When Rb2Y2UTe6 (C2/m) is calculated with r2SCAN+rVV10 shifted to the HSE06 gap, the calculated onset above band gap is 0.56 eV, the onset of direct absorption at 10 per μm is 2.64 eV, the direct absorption at 589 nm is 0.70 per μm and the efficiency of an ideal solar cell 0.5 μm thick by direct absorption is 12.7 %.

We ran r2SCAN shifted to the HSE06 gap on monoclinic Ca3Th2ZrN6 (C2/m) and found that its calculated onset above band gap is 0.17 eV, its onset of direct absorption at 10 per μm is 2.54 eV, its direct absorption at 589 nm is 0.00 per μm and its efficiency of an ideal solar cell 0.5 μm thick by direct absorption is 18.1 %.

When Ca2Mo3O8 (P-1) is calculated with r2SCAN+U shifted to the HSE06 gap, the calculated onset above band gap is 0.27 eV, the onset of direct absorption at 10 per μm is 3.89 eV, the direct absorption at 589 nm is 4.8 per μm and the efficiency of an ideal solar cell 0.5 μm thick by direct absorption is 21.1 %.

When rhombohedral Rb3Sm3ZrSe8 (R-3m) is calculated with r2SCAN+rVV10 shifted to the HSE06 gap (remark: 4f levels left out), the calculated onset above band gap is 0.28 eV, the onset of direct absorption at 10 per μm is 3.00 eV, the direct absorption at 589 nm is 0.00 per μm and the efficiency of an ideal solar cell 0.5 μm thick by direct absorption is 12.2 %.

We ran r2SCAN shifted to the HSE06 gap on Fr2CuF6 (I4/mmm) and found that its calculated onset above band gap is 0.08 eV, its onset of direct absorption at 10 per μm is 3.65 eV, its direct absorption at 589 nm is 1.1 per μm and its efficiency of an ideal solar cell 0.5 μm thick by direct absorption is 7.2 %.

When tetragonal AlPTe4 (P-42c) is calculated with r2SCAN+rVV10 shifted to the HSE06 gap, the calculated onset above band gap is 0.80 eV, the onset of direct absorption at 10 per μm is 2.01 eV, the direct absorption at 589 nm is 11 per μm and the efficiency of an ideal solar cell 0.5 μm thick by direct absorption is 14.8 %.

We ran r2SCAN+U shifted to the HSE06 gap on tetragonal TiTaO4 (I4_1md) and found that its calculated onset above band gap is 0.35 eV, its onset of direct absorption at 10 per μm is 2.99 eV, its direct absorption at 589 nm is 0.029 per μm and its efficiency of an ideal solar cell 0.5 μm thick by direct absorption is 12.6 %.

When trigonal ordered K0.5Na0.5PbAs (P3m1) is calculated with r2SCAN+rVV10 shifted to the HSE06 gap, the calculated onset above band gap is 0.24 eV, the onset of direct absorption at 10 per μm is 1.76 eV, the direct absorption at 589 nm is 22 per μm and the efficiency of an ideal solar cell 0.5 μm thick by direct absorption is 13.8 %.

We ran r2SCAN shifted to the HSE06 gap on Ag5Al2F12 (C2/m) and found that its calculated onset above band gap is 0.05 eV, its onset of direct absorption at 10 per μm is 2.07 eV and its efficiency of an ideal solar cell 0.5 μm thick by direct absorption is 19.3 %.

We ran r2SCAN shifted to the HSE06 gap on triclinic Os3Al2Si3 (P-1) and found that its calculated onset above band gap is 0.06 eV, its onset of direct absorption at 10 per μm is 1.81 eV, its direct absorption at 589 nm is 14 per μm and its efficiency of an ideal solar cell 0.5 μm thick by direct absorption is 30.3 %.

When TlAgCd2Cl8 (P2/m) is calculated with r2SCAN+rVV10 shifted to the HSE06 gap, the calculated onset above band gap is 0.56 eV, the onset of direct absorption at 10 per μm is 3.43 eV, the direct absorption at 589 nm is 0.19 per μm and the efficiency of an ideal solar cell 0.5 μm thick by direct absorption is 11.3 %.

We ran r2SCAN+rVV10 shifted to the HSE06 gap on monoclinic LaNI (C2/m) and found that its calculated onset above band gap is 0.50 eV, its onset of direct absorption at 10 per μm is 2.82 eV, its direct absorption at 589 nm is 6.2 per μm and its efficiency of an ideal solar cell 0.5 μm thick by direct absorption is 21.2 %.

When orthorhombic Hg4As2O7 (Pnma) is calculated with r2SCAN shifted to the HSE06 gap, the calculated onset above band gap is 0.27 eV, the onset of direct absorption at 10 per μm is 3.65 eV, the direct absorption at 589 nm is 0.00 per μm and the efficiency of an ideal solar cell 0.5 μm thick by direct absorption is 11.0 %.

When triclinic AgPdCl4 (P-1) is calculated with r2SCAN+rVV10 shifted to the HSE06 gap, the calculated onset above band gap is 0.11 eV, the onset of direct absorption at 10 per μm is 1.48 eV, the direct absorption at 589 nm is 17 per μm and the efficiency of an ideal solar cell 0.5 μm thick by direct absorption is 30.3 %.

When monoclinic CsCrP2TeS6 (C2) is calculated with r2SCAN+rVV10 shifted to the HSE06 gap, the calculated onset above band gap is 0.30 eV, the onset of direct absorption at 10 per μm is 3.22 eV, the direct absorption at 589 nm is 0.00 per μm and the efficiency of an ideal solar cell 0.5 μm thick by direct absorption is 4.9 %.

When monoclinic C15H13N3O4 (P2_1) is calculated with r2SCAN+rVV10 shifted to the HSE06 gap, the calculated onset above band gap is 0.13 eV, the onset of direct absorption at 10 per μm is 3.72 eV, the direct absorption at 589 nm is 0.00 per μm and the efficiency of an ideal solar cell 0.5 μm thick by direct absorption is 6.5 %.